Sr₆GeN₂ in C2/m, (010)-oriented surface, slab thickness = 7.9 Å by r²SCAN -> DOS near E_F (about ±0.2 eV) 0.529 states/eV per atom
intermetallic Au₂Al in Pnma, (001)-oriented surface, slab thickness = 8.9 Å by LDA (remark: doubtful) -> DOS near E_F (about ±0.2 eV) 0.379 states/eV per atom
Y4Rh2Au in R-3m, (10-11) surface, 8.2 Å film by optB88-vdW -> DOS near E_F (about ±0.2 eV) 0.850 states/eV per atom
intermetallic RuCoNi₂ in R-3m by HSE06 -> DOS near E_F (about ±0.2 eV) 0.603 states/eV per atom, spin polarisation in the vicinity of the Fermi level -59.23 %, largest single-site spin moment (m_max) 2.110 μ_B
NaFeP (sodium iron phosphide) in P4/nmm, (101)-oriented surface, slab thickness = 9.8 Å by r²SCAN (remark: doubtful: the cells may be in different spin or electronic states, so their differences needn't come from the stated change) -> DOS near E_F (about ±0.2 eV) 0.373 states/eV per atom, spin polarisation in the vicinity of the Fermi level -25.69 %
intermetallic RuIr₈ in I4/mmm by r²SCAN -> DOS near E_F (about ±0.2 eV) 0.798 states/eV per atom
intermetallic Au₄Cu₃ in I4/mmm, (100)-oriented surface, slab thickness = 7.3 Å by PBEsol -> DOS near E_F (about ±0.2 eV) 0.318 states/eV per atom
intermetallic Ta₅Mo₃ in C2/m by PBEsol -> DOS near E_F (about ±0.2 eV) 0.790 states/eV per atom, G_VRH 84.05 GPa, VRH Young's modulus 225.1 GPa, Poisson's ratio from the Hill-averaged bulk and shear moduli 0.339, longitudinal acoustic velocity (polycrystalline average) 4.818 km s⁻¹, speed of sound (shear waves, polycrystal) 2.379 km s⁻¹
Ti2Pt3Cu3 in R32, (10-10) surface, 4.0 Å film by PBEsol -> DOS near E_F (about ±0.2 eV) 0.677 states/eV per atom
Sr3In4Al2 in C2/m, (010) surface, 9.7 Å film by HISS -> DOS near E_F (about ±0.2 eV) 0.527 states/eV per atom
NaOsO₃ (sodium osmium oxide) in Pnma, (001)-oriented surface, slab thickness = 10.6 Å by PBEsol -> DOS near E_F (about ±0.2 eV) 0.415 states/eV per atom
intermetallic YAu₄Sn in P4/mmm, (101)-oriented surface, slab thickness = 13.5 Å by LDA -> DOS near E_F (about ±0.2 eV) 0.376 states/eV per atom